- Cr3AlB4 (space group #47): DFT (r2SCAN) mean linear CTE at room temperature 6.4 ppm/K, average linear thermal expansion coefficient between 300 and 1000 K 8.2 ppm/K, direction-averaged linear thermal expansivity at room temperature from a full quasi-harmonic calculation 6.6 ppm/K, electronic contribution to the thermal expansion coefficient -0.1 ppm/K, thermodynamic Gruneisen parameter (300 K) 1.27, thermal pressure slope αV·KT at room temperature 4.1 MPa/K
- half-Heusler ScPdBi, conduction-band electrons: HSE06+SOC S at carrier concentration 1e+18 cm⁻³ and T = 900 K 1 μV K⁻¹, S at carrier concentration 1e+19 cm⁻³ and T = 900 K -32 μV K⁻¹, S at carrier concentration 1e+20 cm⁻³ and T = 900 K -229 μV K⁻¹, S at carrier concentration 1e+21 cm⁻³ and T = 900 K -148 μV K⁻¹
- BaAgTeF (space group P4/nmm), holes: r²SCAN+SOC maximum PF/τ at room temperature 5.3 ×10¹⁰ W/(m K² s), maximum PF/τ at 600 K 10 ×10¹⁰ W/(m K² s), maximum PF/τ at 900 K 18 ×10¹⁰ W/(m K² s)
- Ca2RuO4 (space group #61): DFT (r2SCAN) average on-site force constant of Ca 136 N/m, average on-site force constant of Ru 466 N/m, average on-site force constant of O 178 N/m
- CsGa3 (space group #119), conduction-band electrons: HSE06+SOC S at carrier concentration 1e+18 cm⁻³ and T = 900 K 36 μV K⁻¹, S at carrier concentration 1e+19 cm⁻³ and T = 900 K -103 μV K⁻¹, S at carrier concentration 1e+20 cm⁻³ and T = 900 K -220 μV K⁻¹, S at carrier concentration 1e+21 cm⁻³ and T = 900 K -94 μV K⁻¹
- Na2HPO3 (space group #14): DFT (r2SCAN) static dielectric constant 5.5
- ThOS (space group #129): HSE06+SOC 900 K thermoelectric power (TEP) without doping -316 μV K⁻¹
- SrLaRhO4 (space group #107): DFT (r2SCAN) (remark: has imaginary modes; may be too low, without LO-TO splitting) upper limit of the phonon spectrum 767 cm-1
- AgCrP2Se6 (space group #5), at a temperature of 300 K: r²SCAN+rVV10 median mean free path Λ of thermal energy carriers 50 nm, thermal-conductivity-weighted median phonon group velocity 2.0 km s⁻¹, median heat-carrier lifetime 18 ps
- ZnCr2Te4 (space group #227), at a temperature of 300 K: r²SCAN+rVV10 ω at 50% κph accumulation (100 nm grains) 51 cm-1, ω at 90% κph accumulation (100 nm grains) 95 cm-1
- Ni3Pt4Zn (space group #139): DFT (PBEsol) λtr (minority spin) 0.41
- Ga2AlAsTe3 (space group #8): r²SCAN+rVV10 and r²SCAN (remark: signs depend on the cell's orientation) piezoelectric coefficient d31 -0.9 pC/N, piezoelectric coefficient d32 -1.0 pC/N, piezoelectric coefficient d33 -1.0 pC/N, piezoelectric coefficient d35 0.5 pC/N
- PbCdOCl2 (space group #14), conduction-band electrons: HSE06+SOC S at carrier concentration 1e+18 cm⁻³ and T = 900 K -711 μV K⁻¹, S at carrier concentration 1e+19 cm⁻³ and T = 900 K -513 μV K⁻¹, S at carrier concentration 1e+20 cm⁻³ and T = 900 K -318 μV K⁻¹, S at carrier concentration 1e+21 cm⁻³ and T = 900 K -135 μV K⁻¹
- BaSi4O9 (space group #188), holes: HSE06+SOC maximum PF/τ at room temperature 13 ×10¹⁰ W/(m K² s), maximum PF/τ at 600 K 29 ×10¹⁰ W/(m K² s), maximum PF/τ at 900 K 38 ×10¹⁰ W/(m K² s)
- Y2RhSbO7 (space group Imma), electrons: HSE06+SOC S at carrier concentration 1e+18 cm⁻³ and T = 600 K -547 μV K⁻¹, S at carrier concentration 1e+19 cm⁻³ and T = 600 K -351 μV K⁻¹, S at carrier concentration 1e+20 cm⁻³ and T = 600 K -172 μV K⁻¹, S at carrier concentration 1e+21 cm⁻³ and T = 600 K -75 μV K⁻¹
- KMgSb (space group #129), conduction-band electrons: r²SCAN+SOC maximum PF/τ at room temperature 13 ×10¹⁰ W/(m K² s), maximum PF/τ at 600 K 47 ×10¹⁰ W/(m K² s), maximum PF/τ at 900 K 88 ×10¹⁰ W/(m K² s)